{"compound": "orthorhombic Li4AlTaO6 (lithium aluminum tantalum oxide)", "space_group": "Amm2", "system": "(010) slab, slab thickness = 15.5 Å", "method": "LDA", "ionization potential [eV]": 5.37}
{"compound": "wurtzite CdSe", "space_group": "P63mc", "system": "(10-10) slab, slab thickness = 18.7 Å", "method": "optB88-vdW", "electron affinity [eV]": 4.97, "expt.": "CdSe (P63mc): electron affinity 4.95 eV (approximate value)"}
{"compound": "NaCl-type BaO", "method": "PBE", "bulk modulus [GPa]": 68, "expt.": "bulk modulus 75.4 GPa (rock salt, 298 K, adiabatic, Hill average of single-crystal constants, ultrasonic pulse)"}
{"compound": "rhombohedral As1 In2 N1", "space_group": "R3m", "system": "Cd-for-In substitution (3-fold site), on 1 of 14 sublattice sites", "method": "PBEsol", "lattice constant a [Å]": 3.837, "lattice constant c [Å]": 19.89, "mean distance from the doped site to its 3 nearest neighbours [Å]": 2.379, "change in volume per atom [%]": -0.491}
{"compound": "rhombohedral Ge3 Si5", "space_group": "R3m", "method": "rSCAN", "computed widest gap near the Fermi level [eV]": 0.637, "computed gap between filled and empty levels [eV]": 0.637}
{"compound": "rhombohedral CdCl2 (cadmium chloride)", "space_group": "R-3m", "system": "sheet, 5-layer-thick film", "method": "PET-MAD-S 1.6+D3(BJ) (machine-learned potential)", "cleavage energy [J/m2]": 0.24}
{"compound": "hexagonal HfZrN2 (hafnium zirconium nitride)", "space_group": "P-6m2", "system": "(11-20) slab, slab thickness = 4.8 Å", "method": "PBE", "density of states within about 0.2 eV of the Fermi level [states/eV per atom]": 0.663}
{"compound": "tetragonal K-Mg-Bi compound KMgBi", "space_group": "P4/nmm", "system": "(100) slab, slab thickness = 4.9 Å", "method": "BLYP", "ionization potential [eV]": 2.44}
{"compound": "orthorhombic Au-Pb-Sn compound AuPb2Sn2", "space_group": "Aea2", "system": "(100) slab, slab thickness = 10.4 Å", "method": "PBE", "density of states within about 0.2 eV of the Fermi level [states/eV per atom]": 0.489}
{"compound": "trigonal In2GaAlN4 (indium gallium aluminum nitride)", "space_group": "P3m1", "system": "Sn-for-Al substitution, on 1 of 4 sublattice sites", "method": "PBE+D3(BJ)", "remark": "doubtful: it includes the strain energy of another functional's geometry", "substitution energy [eV]": 2.98}
{"compound": "trigonal In3GaN4 (indium gallium nitride)", "space_group": "P3m1", "system": "Pb-for-Ga substitution, on 1 of 4 sublattice sites", "method": "PBEsol", "lattice constant a [Å]": 3.490, "lattice constant c [Å]": 11.30, "mean distance from the doped site to its 4 nearest neighbours [Å]": 2.267, "change in volume per atom [%]": 3.014}
{"compound": "rhombohedral C3 Hf2 N1 Ti2", "space_group": "R-3m", "system": "P-for-C substitution (next to 6 Hf), with 16.7% phosphorus", "method": "r²SCAN", "density of states within about 0.4 eV of the Fermi level [states/eV per atom]": 0.254}
{"compound": "In5As4Sb", "space_group": "R3m", "system": "(11-20) surface, 6.6 Å film", "method": "PBEsol", "surface energy [J/m2]": 0.53}
{"compound": "Sc2GaN3", "space_group": "P-3m1", "system": "(10-10) surface, 10.9 Å film", "method": "PBE", "ionization potential [eV]": 4.32}
{"compound": "orthorhombic CdPdO2 (cadmium palladium oxide)", "space_group": "Pmna", "system": "(110) slab, slab thickness = 7.0 Å", "method": "LDA", "remark": "doubtful: it includes the strain energy of another functional's geometry", "surface energy [J/m2]": 1.20}
{"compound": "monoclinic C6 Ge1 Pb1 Si6 Sn2", "space_group": "Pm", "method": "LDA", "remark": "doubtful: it includes the strain energy of another functional's geometry", "formation energy [eV/atom]": 0.38}
{"compound": "trigonal C2 Si1 Ta1", "space_group": "P3m1", "system": "Sb-for-Si substitution (site 3 of 3), on 1 of 9 sublattice sites", "method": "optB88-vdW", "density of states within about 0.4 eV of the Fermi level [states/eV per atom]": 0.358}
{"compound": "monoclinic Al1 Ga1 In2 Se2 Te2", "space_group": "C2", "method": "PBEsol", "volume [Å³/atom]": 26.9}
{"compound": "rhombohedral CdZnS2 (cadmium zinc sulfide)", "space_group": "R3m", "system": "neutral Li interstitial defect, supercell size: 28 atoms", "method": "LDA", "computed widest gap near the Fermi level [eV]": 1.075, "computed gap between filled and empty levels [eV]": 0.000}
{"compound": "Fe3Co", "space_group": "Cmmm", "system": "(010) surface, 4.0 Å film", "method": "PBEsol", "magnetic moment [μB/atom]": 2.52}
{"compound": "alpha-LiH2N", "space_group": "I-4", "system": "C substituting for N, 25% C", "method": "PBEsol", "remark": "doubtful: two programs disagree under PBEsol", "largest spin moment on one atom [μB]": 0.395}
{"compound": "ThOs2Si2", "space_group": "I4/mmm", "system": "Ru substituting for Os, 1 in 10", "method": "PBEsol", "substitution energy [eV]": -0.46}
{"compound": "MgCd2Zn3O6 (magnesium cadmium zinc oxide)", "system": "(10-10) film, ~10 Å thick ({11-20} of the parent hexagonal lattice), outermost Cd replaced by Hg", "method": "PBE", "ionization potential [eV]": 6.02}
{"compound": "orthorhombic Ru-Cu-Al compound RuCuAl12", "space_group": "Amm2", "system": "Zn-for-Al substitution (next to 9 Al and 2 Ru), on 1 of 48 sublattice sites", "method": "r2SCAN+D3(BJ)-ATM", "density of states within about 0.4 eV of the Fermi level [states/eV per atom]": 0.378}
{"compound": "NbSSe", "space_group": "R3m", "system": "sheet, 1 layer", "method": "rev-vdW-DF2", "density of states within about 0.2 eV of the Fermi level [states/eV per atom]": 0.940}
{"compound": "zinc-blende GaP", "space_group": "F-43m", "system": "(110) surface, 5.8 Å film", "method": "PBEsol+D3(BJ)", "computed band gap [eV]": 0.48, "expt.": "bulk GaP (zinc-blende, F-43m): band gap 2.3 eV (indirect)"}
{"compound": "tetragonal Ge1 O8 Zr3", "space_group": "I-42m", "system": "Sc-for-Zr substitution (4-fold site), on 1 of 6 sublattice sites", "method": "WC", "remark": "doubtful: it includes the strain energy of another functional's geometry", "substitution energy [eV]": 2.43}
{"compound": "cubic CsSnBr3", "space_group": "Pm-3m", "method": "r²SCAN", "volume [Å³/atom]": 39.9}
{"compound": "ScAlBr6", "space_group": "R-3", "method": "PW91", "remark": "doubtful: it includes the strain energy of another functional's geometry", "formation energy [eV/atom]": -1.43}
{"compound": "Re3Ni", "space_group": "P63/mmc", "system": "(0001) surface, 8.7 Å film", "method": "PBE", "surface energy [J/m2]": 2.78}
{"compound": "monoclinic Pt3 S1 Se7 Ti1", "space_group": "Pm", "system": "neutral S antisite on the Pt site (next to 2 S and 4 Se), supercell size: 24 atoms", "method": "PBE+D3(BJ)", "remark": "doubtful: the average over energy may be far from the value at the Fermi level itself, and can even change the other way", "density of states within about 0.4 eV of the Fermi level [states/eV per atom]": 0.251}
{"compound": "Sn4As3", "space_group": "R-3m", "system": "(10-11) surface, 10.6 Å film", "method": "PET-OMat-S (machine-learned potential)", "surface energy [J/m2]": 0.43}